Calculated properties

## rock-salt ScN, neutral N$_{i}$, periodic cell with 32 atoms
GGA-PBE results
max. displacement of host atoms: 0.603 angstrom

## theta-Al$_{2}$O$_{3}$, neutral H$_{i}$, periodic cell with 30 atoms
GGA-PBE results
max. displacement of host atoms: 0.072 angstrom

## Ge3C [P2/m], neutral C interstitial, 32-atom cell
r²SCAN results
max. displacement of host atoms: 1.617 angstrom

## Al$_{3}$GaAs$_{4}$ [P$\bar{4}$3m, cubic], neutral Ga$_{i}$, periodic cell with 32 atoms
GGA-PBEsol results
max. displacement of host atoms: 0.251 angstrom

## Hf$_{3}$ZrO$_{8}$ [Amm2, orthorhombic], neutral V$_{O}$ (site 1 of 6), periodic cell with 24 atoms
GGA-PBE results
max. displacement of host atoms: 0.088 angstrom

## alpha-ZrSi [Pnma], neutral O interstitial, 32-atom cell
GGA-PBEsol results
max. displacement of host atoms: 0.160 angstrom

## Pt3In7 [Im-3m], neutral Pt interstitial, 40-atom cell
GGA-PBEsol results
max. displacement of host atoms: 0.100 angstrom

## PtSeTe [P3m1], neutral Pt interstitial, 27-atom cell
GGA-PBEsol results
max. displacement of host atoms: 0.243 angstrom